Computed values

[rev-vdW-DF2] CH3C(O)NCH2 adsorbed on the Rh (111) facet: shortest C–Rh bond length between adsorbate and surface = 2.09 angstrom, shortest N–Rh bond length between adsorbate and surface = 2.13 angstrom, shortest O–Rh bond length between adsorbate and surface = 2.11 angstrom, maximum C–N bond distance in the adsorbate = 1.45 angstrom, d(C–C) in the adsorbate = 1.50 angstrom, d(C–O) in the adsorbate = 1.26 angstrom